Calculated properties

Compound & Space group & Method & Lowest optical-branch frequency at the BZ center (negative for an imaginary mode) [cm⁻¹] \\
\hline
Sr2HfZrO6 & Amm2 & MACE-MPA-0+D3(BJ) (machine-learned potential) & 18.51 \\